Computed values

Ti<sub>2</sub>MnCo<sub>3</sub> in Cmmm by r²SCAN -> Ti local moment -0.44 μB, Mn local moment 3.48 μB